| formula | space group | case | theory | remark | result | experimental value |
|---|---|---|---|---|---|---|
| magnesium zinc selenide (MgZn3Se4) | Cm, monoclinic | - | PET-OMAD-S (machine-learned potential) | - | V/N 23.3 Å^3/atom | - |
| ScAg2Al | Fm-3m | - | GGA-PBEsol | - | bulk modulus K 107 GPa | - |
| niobium | Im-3m, cubic | - | PBE+SOC | - | calculated band gap 0.00 eV | band gap = 0 eV (a metal, no gap) |
| rock-salt RbBr | Fm-3m | at 3 GPa | GGA-PBEsol | doubtful | coefficient of linear expansion at 300 K averaged over the three principal axes 17.63 ×10⁻⁶ K⁻¹; Grüneisen parameter at 300 K 1.270 | RbBr (rock salt, Fm-3m) at ambient pressure: Grüneisen parameter = 1.537 (single crystal, 295 K); RbBr (rock-salt, Fm-3m) at ambient pressure: linear thermal expansion coefficient = 36.98 10⁻⁶/K (single crystal, 270 K, interferometry) |
| chalcopyrite-type LiPN2 | - | +2% uniaxial deformation along [100] | AM05 | - | calculated band gap 3.73 eV | - |
| 2H-SnS2 | P-3m1 | +0.75% biaxial strain in the (0001) plane | PBE+D3(BJ) | - | V/N 22.6 Å^3/atom | - |
| CaCN2 | R-3m | -0.8% biaxial strain in the (0001) plane | GGA-PBEsol | - | hole effective mass (harmonic mean over directions) 0.812 m₀; Voigt–Reuss–Hill shear modulus 19.34 GPa; polycrystalline Young's modulus (Hill) 53.61 GPa; elastic stiffness coefficient c11 106.2 GPa; elastic stiffness coefficient c12 41.49 GPa | - |
| AgReO4 | I41/a | - | r2SCAN meta-GGA | doubtful | average nearest-neighbour interatomic distance 1.876 Å | - |